Computed values

[PET-OMat-S (machine-learned potential)] AsCa₄P₃Pd₄ (Fmm2): formation energy = -0.99 eV/atom
[PET-OMat-S (machine-learned potential)] Cu₁₆Ga₄Gd₃Sc (P4̄3m): formation energy = -0.25 eV/atom
[WC] CsInBr2 (C2/c) (remark: doubtful: it includes the strain energy of another functional's geometry): formation energy = -1.27 eV/atom
[hybrid DFT (HSE06)] HfNbZr₃ (P1̄) (remark: doubtful: it includes the strain energy of another functional's geometry): formation energy = 0.09 eV/atom
[DFT (r2SCAN)] Al₄CuNbRu₄ (Amm2): formation energy = -0.65 eV/atom
[PET-OMAD-S+D3(BJ) (machine-learned potential)] ZnPSeS2 (C2/m), sheet, 1 layer: formation energy = -0.35 eV/atom
[hybrid DFT (HSE06)] Co₃Ni₂Si₁₀ (I4/mmm): formation energy = -0.39 eV/atom
[PET-OMAD-S (machine-learned potential)] CaHf₄Zn₅ (P4/mmm): formation energy = -0.21 eV/atom
[PET-OMat-S+D3(BJ) (machine-learned potential)] Hg₃Se₂Te (Pm): formation energy = -0.12 eV/atom
[SevenNet-l3i5 (machine-learned potential)] In₃Te (P4/mmm): formation energy = -0.10 eV/atom
[rMS-RPBEl] BrCrSe (P3m1) (remark: doubtful: it includes the strain energy of another functional's geometry): formation energy = -0.70 eV/atom
[PET-OMat-S (machine-learned potential)] SSeTl₄ (C2/m): formation energy = -0.38 eV/atom
[DFT (PBEsol)] GeS₂Se₄Sn₇Te₂ (I4mm): formation energy = -0.34 eV/atom
[mBEEF] Au₄Pd₃Sc₂ (C2/m) (remark: doubtful: it includes the strain energy of another functional's geometry): formation energy = -0.78 eV/atom
[PET-OMAD-S+D3(BJ) (machine-learned potential)] Hg₂SeTe (Pmn2₁): formation energy = -0.08 eV/atom
[DFT (PBEsol)] AsCr₃Hf₃P₂ (P6̄2m): formation energy = -0.85 eV/atom
[DFT (r2SCAN)] As₂Ga₃In₂N₃ (Cm): formation energy = -0.19 eV/atom
[optPBE-vdW] PdGeBi (C2/m) (remark: doubtful: it includes the strain energy of another functional's geometry): formation energy = -0.16 eV/atom
[DFT (PBEsol)] Mg2Cd2Se3Te (R3m): formation energy = -0.81 eV/atom
[DFT (PBEsol)] Ru2NiGeSi2 (P4/mmm): formation energy = -0.45 eV/atom
[DFT (PBEsol)] BrCs₂Fe₂I₅ (Cm): formation energy = -0.92 eV/atom
[SevenNet-l3i5+D3(BJ) (machine-learned potential)] Ag₄Ba₂S₅SeSn₂Te₂ (P1): formation energy = -0.75 eV/atom
[DFT (PBEsol)] AsTa (P6₃/mmc): formation energy = -0.53 eV/atom
[rVV10] Ga₄S₃Te₃ (Cm), isolated sheet, layer number N = 1: formation energy = -0.32 eV/atom